Computed values

Calculations on NiPdP4 [No. 14] with r²SCAN+rVV10 yield a shear modulus of 107 GPa and a Young's modulus of 261 GPa.